{"compound": "copper", "space_group": "Fm-3m", "system": "solute element Ru at the (111)-oriented free surface, vicinal (332) face without reconstruction, 11.7 Å terraces separated by close-packed B ledges (triangular microfacets), one Ru solute per 7.6 Å of ledge, replacing an outermost-layer Cu atom at the foot of the ledge", "method": "r2SCAN+rVV10 on rescaled PBEsol geometries", "remark": "relaxed with another moment than this method's", "Ru site moment, m(Ru) [μ_B]": 0.0}